First-principles data

Crystal & System & Method & Remark & Result \\
\hline
Si-O bond breaking by acid hydrolysis (H$_3$O⁺, aqueous) in the Si(OH)$_2$F-OSi(OH)$_3$ cluster model of SiO$_2$ & 4 further explicit waters, etchant at 1 mol/L, associative path & ωB97M-V/SMD//B3LYP-D4 & this method missed its lab check; the change with temperature is unreliable; probably too high, as the hydronium must stay beside the bond & largest free energy barrier at 80 °C measured from the reactants or any preceding minimum 81.9 kJ mol⁻¹; log10(k$_{Eyring}$/s⁻¹) per bond at 80 °C with 1 mol/L etchant 0.7; largest free energy barrier at 160 °C measured from the reactants or any preceding minimum 102.0 kJ mol⁻¹; log10(k$_{Eyring}$/s⁻¹) per bond at 160 °C with 1 mol/L etchant 0.7 \\
aqueous-phase scission of the tin–oxygen bond in Sn(OH)$_3$-OSn(OH)$_3$ (a molecular model for SnO$_2$) by H$_3$PO$_4$ & 6 further explicit waters, etchant at 1 mol/L, a path on which the metal first binds the new group & ωB97M-V/SMD//B3LYP-D4 & this method missed its lab check; the change with temperature is unreliable; the metal has fewer neighbors than in many solids, so may react far more easily than its film; the metal may hold too few waters; ωB97M-V's barriers on metals are below measured ones; forms with a further bridge, which can be much lower, were left out & largest free energy barrier at 80 °C measured from the reactants or any preceding minimum 64.2 kJ mol⁻¹; log10(k$_{Eyring}$/s⁻¹) per bond at 80 °C with 1 mol/L etchant 3.4; largest free energy barrier at 160 °C measured from the reactants or any preceding minimum 63.7 kJ mol⁻¹; log10(k$_{Eyring}$/s⁻¹) per bond at 160 °C with 1 mol/L etchant 5.3 \\
aqueous H$_2$O$_2$/NH$_3$ oxidation of the Si-H bond, with Si(OSiH$_3$)(SiH$_3$)$_2$-H as a cluster model of the native oxide of silicon & 3 further explicit waters, etchant at 1 mol/L, its parts already together, multistep oxidation & ωB97M-V/SMD//B3LYP-D4 & this method missed its lab check; the change with temperature is unreliable; probably too high, as this functional overestimates saddles with a long O-O bond & largest free energy barrier at 80 °C measured from the reactants or any preceding minimum 93.5 kJ mol⁻¹; log10 of the pseudo-first-order Eyring rate constant per bond in s⁻¹ at 80 °C and 1 mol/L preassociated etchant -1.0 \\
cleavage of the Si–O bond by aqueous OH⁻ in the Si(OH)$_2$F-OSiH$_3$ cluster model of SiO$_2$ & 4 further explicit waters, etchant at 1 mol/L, associative path & ωB97M-V/SMD//B3LYP-D4 & this method missed its lab check; the change with temperature is unreliable & largest free energy barrier at 80 °C measured from the reactants or any preceding minimum 62.1 kJ mol⁻¹; log10(k$_{Eyring}$/s⁻¹) per bond at 80 °C with 1 mol/L etchant 3.7 \\
HF-mediated aqueous Si-O bond scission in Si(CH$_2$Cl)(CH$_3$)$_2$-OSiH$_3$, modelling a silylated oxide or a low-k film & 3 further explicit waters, etchant at 1 mol/L, associative path & ωB97M-V/SMD//B3LYP-D4 & this method missed its lab check; the change with temperature is unreliable & largest free energy barrier at 80 °C measured from the reactants or any preceding minimum 110.4 kJ mol⁻¹; log10(k$_{Eyring}$/s⁻¹) per bond at 80 °C with 1 mol/L etchant -3.5 \\
wet-etch step cleaving the Ge-H bond of GeH$_2$(GeH$_3$)-H (Ge cluster model) with OH⁻ and N(CH$_3$)$_4$⁺ in water & 3 further explicit waters, etchant at 1 mol/L, its parts already together, direct path with no adduct & ωB97M-V/SMD//B3LYP-D4 & this method missed its lab check; the change with temperature is unreliable; rough, as its top isn't a saddle; ωB97M-V's barriers for Ge and SiGe are far above those from measured etch rates & largest free energy barrier at 80 °C measured from the reactants or any preceding minimum 119.1 kJ mol⁻¹; log10 of the pseudo-first-order Eyring rate constant per bond in s⁻¹ at 80 °C and 1 mol/L preassociated etchant -4.8 \\
cleavage of the Si–Ge bond by aqueous HF$_2$⁻ in the SiH$_2$(GeH$_3$)-GeH$_3$ cluster model of SiGe & 2 further explicit waters, etchant at 1 mol/L, associative path & ωB97M-V/SMD//B3LYP-D4 & this method missed its lab check; the change with temperature is unreliable; ωB97M-V's barriers for Ge and SiGe are far above those from measured etch rates & largest free energy barrier at 80 °C measured from the reactants or any preceding minimum 88.6 kJ mol⁻¹; log10(k$_{Eyring}$/s⁻¹) per bond at 80 °C with 1 mol/L etchant -0.2 \\
aqueous cleavage of the Si-N bond of Si(OSi(OH)3)(OH)2-NHSiH3 (a cluster model of nitride with silica on it) by H2F3⁻ & 3 further explicit waters, etchant at 1 mol/L, associative path & ωB97M-V/SMD//B3LYP-D4 & this method missed its lab check; the change with temperature is unreliable; ωB97M-V's Si-N barriers are far below those from measured etch rates & largest free energy barrier at 80 °C measured from the reactants or any preceding minimum 47.4 kJ mol⁻¹; log10(k$_{Eyring}$/s⁻¹) per bond at 80 °C with 1 mol/L etchant 5.9 \\
Si–N bond cleavage by F⁻ in the silicon nitride cluster model SiF$_3$-N(SiH$_3$)$_2$ in aqueous solution & 2 further explicit waters, etchant at 1 mol/L, associative path & ωB97M-V/SMD//B3LYP-D4 & this method missed its lab check; the change with temperature is unreliable; ωB97M-V's Si-N barriers are far below those from measured etch rates & largest free energy barrier at 80 °C measured from the reactants or any preceding minimum 62.0 kJ mol⁻¹; log10(k$_{Eyring}$/s⁻¹) per bond at 80 °C with 1 mol/L etchant 3.7 \\
the aqueous cleavage of the Ge-N bond of GeF3-NH2 (a cluster model of the oxidised surface of a nitride of Ge) by water & 3 further explicit waters, in pure water, associative path & ωB97M-V/SMD//B3LYP-D4 & this method missed its lab check; the change with temperature is unreliable & largest free energy barrier at 80 °C measured from the reactants or any preceding minimum 80.2 kJ mol⁻¹; log10 of the reaction rate per bond in 1/s from the Eyring equation for pure water at 80 °C 1.0; largest free energy barrier at 160 °C measured from the reactants or any preceding minimum 81.2 kJ mol⁻¹; log10 of the reaction rate per bond in 1/s from the Eyring equation for pure water at 160 °C 3.2 \\
Si–N bond cleavage in Si(NHSiH$_3$)(OH)$_2$-NHSiH$_3$ (a silicon nitride cluster model) by HF$_2$⁻ with NH$_4$⁺ in aqueous solution & 3 further explicit waters, etchant at 1 mol/L, its parts already together, associative path & ωB97M-V/SMD//B3LYP-D4 & this method missed its lab check; the change with temperature is unreliable; ωB97M-V's Si-N barriers are far below those from measured etch rates & largest free energy barrier at 80 °C measured from the reactants or any preceding minimum 60.5 kJ mol⁻¹; log10 of the pseudo-first-order Eyring rate constant per bond in s⁻¹ at 80 °C and 1 mol/L preassociated etchant 3.9 \\
hydrolytic cleavage of the aluminum–phosphorus bond of the AlP model compound Al(OH)$_2$(H$_2$O)-PH$_2$ by H2O in an aqueous medium & 3 further explicit waters, in pure water, hydrolysis & ωB97M-V/SMD//B3LYP-D4 & this method missed its lab check; the change with temperature is unreliable; the metal has fewer neighbors than in many solids, so may react far more easily than its film; the metal may hold too few waters; ωB97M-V's barriers on metals are below measured ones & largest free energy barrier at 80 °C measured from the reactants or any preceding minimum 48.2 kJ mol⁻¹; log10 of the reaction rate per bond in 1/s from the Eyring equation for pure water at 80 °C 5.7; largest free energy barrier at 160 °C measured from the reactants or any preceding minimum 57.7 kJ mol⁻¹; log10 of the reaction rate per bond in 1/s from the Eyring equation for pure water at 160 °C 6.0 \\
aqueous cleavage of the Si-O bond of Si(C(CH$_3$)$_3$)(OH)$_2$-OSiH$_3$ (a cluster model of a low-k film or a silane's monolayer) by H$_3$PO$_4$ & 3 further explicit waters, etchant at 1 mol/L, associative path & ωB97M-V/SMD//B3LYP-D4 & this method missed its lab check; the change with temperature is unreliable & largest free energy barrier at 80 °C measured from the reactants or any preceding minimum 113.1 kJ mol⁻¹; log10(k$_{Eyring}$/s⁻¹) per bond at 80 °C with 1 mol/L etchant -3.9; largest free energy barrier at 160 °C measured from the reactants or any preceding minimum 131.1 kJ mol⁻¹; log10(k$_{Eyring}$/s⁻¹) per bond at 160 °C with 1 mol/L etchant -2.9 \\